Calculated properties

Q: What does DFT-LDA give for a neutral missing Ga atom (V$_\text{Ga}$) (site 6 of 6) in Ga$_{6}$P$_{2}$AsSb$_{3}$ (No. 156) (36-site supercell)?
A: The computed gap between filled and empty levels is 0.000 eV.

Q: What does MACE-MPA-0 (machine-learned potential) give for α-cristobalite-like CO$_{2}$(100) surface (6.1-Å-thick slab)?
A: The surface energy is -0.64 J/m².

Q: What does PBE+D3(BJ) give for a neutral missing Si atom (V$_\text{Si}$) in Si$_{3}$As$_{4}$ (No. 215) (Si-rich case, periodic cell with 28 atoms) (remark: doubtful: it includes the strain energy of another functional's geometry)?
A: The formation energy is 0.99 eV.

Task: estimate the r²SCAN result for Nb substituting for W in a sheet of WSe2 (25% Nb) (remark: doubtful: the moment doesn't fit the electron count, so bands are partly filled on this k-mesh).
Answer: net spin moment of the cell 0.625 μB and largest spin moment on one atom 0.102 μB